Simulation summary

DFT-PBEsol gives monoclinic SrSnS2 in P21/m, No. 11 a mean atomic volume of 26 A^3/atom.